Formula & Symmetry & System & Method & Remark & Result \\
\hline
orthorhombic K2FeC4O4 & Fddd, orthorhombic & substitutional cobalt impurity at the iron site (Co_Fe), 1 in every 4 substituted & r²SCAN+rVV10 & - & net spin magnetic moment per cell 1 μ_B; maximum atom-resolved spin moment 0.303 μ_B \\
triclinic CrAu8Ag2 & P-1, triclinic & - & r2SCAN meta-GGA & not the ground state & atomic volume 17.3 A^3/atom \\